At the DFT-r2SCAN level, AlY2N3 [No. 71] shows an atomic volume of 13 Å³/atom. According to DFT (LDA), GaAl3O6 [R3] has an atomic volume of 9 Å³/atom.